First-principles data

## Cu4NiGe2S7 [C2]
r²SCAN results
magnetic moment: 0.00 μB per atom

## SrCa2MgRh [P4/mmm]
r²SCAN results
magnetic moment: 0.13 μB per atom

## FePd9Al2 [P4/mmm]
r²SCAN results
magnetic moment: 0.00 μB per atom

## Cs3Rb3AlF8 [R-3m]
r²SCAN results
magnetic moment: 0.06 μB per atom

## Mn2Pu3N6 [I4/mmm]
r²SCAN results
magnetic moment: 0.10 μB per atom

## La2MgCo2 [P4/mbm]
r²SCAN results
magnetic moment: 0.00 μB per atom

## Mg3MnCo8 [R3m]
r²SCAN results
magnetic moment: 1.44 μB per atom

## CeMgPd [P-62m]
r²SCAN results
magnetic moment: 0.42 μB per atom

## Li2Cr3PaN6 [C2/m]
r²SCAN results
magnetic moment: 0.09 μB per atom

## CaMn8S16 [P-3m1]
r2SCAN+rVV10 results
magnetic moment: 1.04 μB per atom

## La2MgIn2 [P4/mbm]
r²SCAN results
magnetic moment: 0.11 μB per atom

## Mn2CoGaC [P4/mmm]
r²SCAN results
magnetic moment: 1.49 μB per atom

## Ni5Pd6Cu [Immm]
r²SCAN results
magnetic moment: 0.52 μB per atom

## TiGeSe3 [P-1]
r2SCAN+rVV10 results
magnetic moment: 0.00 μB per atom

## RaLa2Mn2O7 [I4/mmm]
r2SCAN+U results
magnetic moment: 0.67 μB per atom

## KNiPO4 [Pna21]
r2SCAN+U results
magnetic moment: 0.00 μB per atom

## C12H8MnN2O4 [C2/c]
r2SCAN+rVV10 results
magnetic moment: 0.00 μB per atom

## Fe3Zn [Cmmm]
r²SCAN results
magnetic moment: 0.00 μB per atom

## Cs2RhVS4 [Fddd]
r2SCAN+rVV10 results
magnetic moment: 0.00 μB per atom

## MoFeSn [F-43m]
r²SCAN results
magnetic moment: 0.00 μB per atom

## Ir3S8 [R-3]
r²SCAN results
magnetic moment: 0.00 μB per atom

## Mn4Co8Ge3Si [R-3m]
r²SCAN results
magnetic moment: 1.25 μB per atom

## CuPdOSe [P4/nmm]
r²SCAN results
magnetic moment: 0.00 μB per atom

## C14 Nb2Co3Si
r²SCAN results
magnetic moment: 0.00 μB per atom

## Mg15Co [P-6m2]
r²SCAN results
magnetic moment: 0.10 μB per atom

## CsMnSbS3 [Cmcm]
r2SCAN+rVV10 results
magnetic moment: 0.00 μB per atom

## RbGeVI6 [P312]
r2SCAN+U+rVV10 results
magnetic moment: 0.22 μB per atom

## Fr2Np2S5 [Cmce]
r2SCAN+rVV10 results
magnetic moment: 0.67 μB per atom

## K2Mn(SO4)F3 [P2_1/c]
r2SCAN+U results
magnetic moment: 0.00 μB per atom

## Zr5Ga2Sn [I4/mcm]
r²SCAN results
magnetic moment: 0.48 μB per atom

## RaYCuCoO5 [P4/nmm]
r2SCAN+U results
magnetic moment: 0.00 μB per atom

## MoCo5 [P-62m]
r²SCAN results
magnetic moment: 1.10 μB per atom